Calculated properties

the Ca4SnP (101) surface [#123] (8.2 Å slab) was studied in r²SCAN+SOC, where its density of states within about 0.2 eV of the Fermi energy equals 0.337 states/eV per atom. Within DFT-r2SCAN, HfTiMoNi [#216] is found to have a density of states within about 0.2 eV of the Fermi energy of 0.471 states/eV per atom and a mean magnitude of the group velocity on the Fermi surface of 3.460 10⁵ m/s. Within DFT-r2SCAN, the (010) surface of LaZn5Ga2 [Immm] (14.1 Å film) is found to have a density of states within about 0.2 eV of the Fermi energy of 0.280 states/eV per atom. Within DFT-r2SCAN, the (11-20) surface of Mg2RhSi [P63/mmc] (10.4 Å film) is found to have a density of states within about 0.2 eV of the Fermi energy of 0.370 states/eV per atom. the Ag2CuSbSe4 (100) surface [#121] (11.5 Å slab) was studied in rev-vdW-DF2, where its density of states within about 0.2 eV of the Fermi energy equals 0.491 states/eV per atom. BaAu5 [#191] was studied in r²SCAN+rVV10, where its density of states within about 0.2 eV of the Fermi energy equals 0.357 states/eV per atom. the LaTiIr2Ga (100) surface [#119] (8.1 Å slab) was studied in DFT-PBEsol, where its density of states within about 0.2 eV of the Fermi energy equals 0.929 states/eV per atom. the MgZr3Pt2PdAl2 (010) surface [#38] (12.4 Å slab) was studied in DFT (LDA), where its density of states within about 0.2 eV of the Fermi energy equals 0.777 states/eV per atom.